Crystal; System; Method; Remark; Result
amorphous Ga-Zn oxide (Ga:Zn = 1:2); metal with a share of the trapped electrons at an O vacancy (charge 0); LAK on r2SCAN geometries; "such values missed their lab check; a learned potential made the glass; some sites include a lasting rearrangement of the glass"; "average absolute value of e²qQ/h (C_Q) for ⁷¹Ga at 27 such sites occupied by gallium 20.7 MHz; smallest magnitude of the ⁷¹Ga quadrupole coupling constant C_Q over 27 sites where the metal is Ga 5.5 MHz; upper end of the range of unsigned ⁷¹Ga quadrupole couplings C_Q at 27 such gallium sites 30.9 MHz; ⁷¹Ga NMR C_Q magnitude spread (1σ, 27 sites where that atom is Ga) 7.4 MHz; mean magnitude of the ⁷¹Ga quadrupole coupling constant C_Q over the 24 sites bonded to 3 O 21.0 MHz; mean magnitude of the ⁷¹Ga quadrupole coupling constant C_Q over the 3 sites bonded to 4 O 18.0 MHz"
low-density a-InGaZnO₄ (ρ = 5.24 g/cm³); metal atom (of those within 4 Å) whose 1s level changes most at interstitial H (charge +1); r²SCAN; "such values missed their lab check; a learned potential made the glass; some sites aren't minima in HSE06; some sites include a lasting rearrangement of the glass"; "average absolute value of e²qQ/h (C_Q) for ⁷¹Ga at 13 such sites occupied by gallium 15.8 MHz; smallest magnitude of the ⁷¹Ga quadrupole coupling constant C_Q over 13 sites where the metal is Ga 7.0 MHz; upper end of the range of unsigned ⁷¹Ga quadrupole couplings C_Q at 13 such gallium sites 28.4 MHz; ⁷¹Ga NMR C_Q magnitude spread (1σ, 13 sites where that atom is Ga) 5.9 MHz"
amorphous In-Ga-Zn oxide (In:Ga:Zn = 2:3:1); nearest metal to an H on metal at an O vacancy holding one H (charge +1); LAK on r2SCAN geometries; "such values missed their lab check; a learned potential made the glass; some sites include a lasting rearrangement of the glass"; "average absolute value of e²qQ/h (C_Q) for ⁷¹Ga at 20 such sites occupied by gallium 18.9 MHz; smallest magnitude of the ⁷¹Ga quadrupole coupling constant C_Q over 20 sites where the metal is Ga 2.9 MHz; upper end of the range of unsigned ⁷¹Ga quadrupole couplings C_Q at 20 such gallium sites 29.7 MHz; ⁷¹Ga NMR C_Q magnitude spread (1σ, 20 sites where that atom is Ga) 7.4 MHz; ⁷¹Ga mean absolute C_Q over 13 sites bonded to 3 O and 1 H 16.4 MHz; ⁷¹Ga mean absolute C_Q over 7 sites bonded to 4 O and 1 H 23.4 MHz"